Computed values

With r²SCAN, we obtain for TaNb2N5 (Cmc21) a static relative permittivity of 57.
Calculations on tetragonal LaO₆SrTi₂ (I-42m) with MACE-MPA-0 (machine-learned potential) (remark: without LO-TO splitting) yield a maximum zone-center phonon frequency (no LO-TO splitting) of 636 cm^-1.
With rVV10, we obtain for TaNbCo10 (C2/m) (remark: doubtful: it includes the strain energy of another functional's geometry) a ΔH_f of -0.1 eV atom⁻¹.
With r²SCAN, we obtain for monoclinic Cs₂NbRbSe₃Te (Cm) a static relative permittivity of 8.
With HISS, we obtain for MgMoO4 (C2/c) (remark: without LO-TO splitting) a maximum zone-center phonon frequency (no LO-TO splitting) of 961 cm^-1.
Calculations on trigonal AlN₂Sc (P3m1) (-2.4% (0001) biaxial strain) with HSE06+BSE yield a n(589 nm) with excitonic effects of 2.505.
Calculations on Mo3S3SeTe2 (Cm) with r²SCAN+D3(BJ) yield a calculated E_gap of 0.8 eV.
With r²SCAN+D3(BJ), we obtain for rhombohedral CdSe₅Zn₄ (R3m) (under biaxial strain of -2.25% in the (0001) plane, other dimensions fixed) a total energy per atom referenced to zero strain of 11.52 meV per atom and a mean in-plane stress (negative in compression) of -3.672 GPa.
With PBEsol+D3, we obtain for cubic NaPSr (F-43m) a ΔH_f of -0.8 eV atom⁻¹.
With Stillinger-Weber (force field), we obtain for rhombohedral CdS₂Zn (R3m) a lowest q = 0 optical phonon frequency ν_opt (minus sign if imaginary) of 64.53 cm^-1.
Calculations on monoclinic Sn₂Te₅ (C2/m) with HSE06 yield a calculated E_gap of 0.8 eV.
With BEEF-vdW, we obtain for rhombohedral CS₁₄ (R-3m) (at a pressure of 4.5 GPa) a lowest q = 0 optical phonon frequency ν_opt (minus sign if imaginary) of 35.79 cm^-1.
Calculations on orthorhombic ClF₃Hg₂Tl₄ (C222) with GGA-PBEsol (remark: doubtful: the cell and its end members may not have kept one structure) yield an E_mix (ref. HgTl₂F₂ and HgTl₂Cl₂, both I4/mmm) of 32.42 meV per atom.
With HSE06, we obtain for tetragonal Al₂CO (P-4m2) (remark: doubtful: it includes the strain energy of another functional's geometry) a ΔH_f of -1.4 eV atom⁻¹.
Calculations on tetragonal CdHfPd₆ (P4/mmm) (in the HfPd₆In lattice) with GGA-PBEsol yield a calculated E_gap of 0.0 eV.
With r²SCAN, we obtain for triclinic N₄Nb₄OS₃ (P1) a ΔH_f of -1.1 eV atom⁻¹.